DFT results

DFT-r2SCAN gives Na5As2H (Amm2) a density of 2.30 g/cm³, an energy above competing phases of 61 meV/atom and a cohesive energy of 2.12 eV/atom.
DFT-r2SCAN predicts that InCa2Ge2 (P4/mbm, no. 127) has a density of 4.71 g/cm³, a cohesive energy of 3.49 eV/atom and a states at Fermi level of 0.394 per eV per atom.
DFT-r2SCAN predicts that NbVO5 (Pna21) has a density of 3.24 g/cm³, an energy above competing phases of -36 meV/atom and a cohesive energy of 6.33 eV/atom.
r2SCAN+rVV10 predicts that Ga3Y2Ge3 (Amm2, no. 38) has a density of 6.06 g/cm³, a cohesive energy of 4.21 eV/atom and a states at Fermi level of 0.433 per eV per atom.
DFT-r2SCAN gives Os3Ge7 (Im-3m, no. 229) a density of 10.78 g/cm³, an energy above competing phases of 58 meV/atom, a cohesive energy of 5.15 eV/atom and a states at Fermi level of 0.45 per eV per atom.
r2SCAN+rVV10 gives CaCrO4 (I41/amd) a density of 3.22 g/cm³, an energy above competing phases of -167 meV/atom and a cohesive energy of 5.46 eV/atom. As measured, CaCrO4 (I41/amd) has a density of 3.142 g/cm³ (chromatite, from unit cell).
r2SCAN+rVV10 gives In3IBr2 (Cmcm, no. 63) a density of 5.33 g/cm³, an energy above competing phases of 5 meV/atom and a cohesive energy of 2.72 eV/atom.
r2SCAN+rVV10 predicts that Ge2BrF3 (P-3m1) has a density of 4.23 g/cm³ and a cohesive energy of 3.81 eV/atom.